Simulation summary

- In2PdRh in Fm-3m: vdW-DF-cx N(E) within ~0.2 eV of E_F 0.527 states/eV per atom, mean carrier speed at the Fermi energy 6.619 10⁵ m/s
- NiAgPd2In2 in P3m1, -1% biaxial strain in the (11-20) plane: r2SCAN N(E) within ~0.2 eV of E_F 0.415 states/eV per atom, strain-induced change in total energy 2.219 meV per atom, average in-plane stress (tensile positive) -2.284 GPa
- CaPb3 in Pm-3m, biaxially strained by -3% in the (001) plane: LDA (remark: doubtful) N(E) within ~0.2 eV of E_F 0.415 states/eV per atom, mean carrier speed at the Fermi energy 5.717 10⁵ m/s
- GeSbTe3 in P2_1/m: HSE06 (remark: doubtful) N(E) within ~0.2 eV of E_F 0.410 states/eV per atom
- HfS2Se2Ti in P-3m1, biaxially strained by +1% in the (0001) plane: LDA N(E) within ~0.2 eV of E_F 0.252 states/eV per atom
- Cd3GeTe4 in Pm-3m: HSE06 N(E) within ~0.2 eV of E_F 0.245 states/eV per atom, Hill shear modulus 25.54 GPa, Young's modulus (Voigt–Reuss–Hill average) 66.10 GPa, C11 95.00 GPa, C12 32.61 GPa, C44 22.34 GPa
- Mg2Cu in Fm-3m, on the lattice of Mg2Ni: r2SCAN N(E) within ~0.2 eV of E_F 0.435 states/eV per atom, mean carrier speed at the Fermi energy 10.01 10⁵ m/s, Hill shear modulus 13.68 GPa, Young's modulus (Voigt–Reuss–Hill average) 38.36 GPa, C11 100.5 GPa, C12 47.91 GPa
- Ga2MnNiRh2Ti2 in P-4m2: HSE12+SOC N(E) within ~0.2 eV of E_F 0.211 states/eV per atom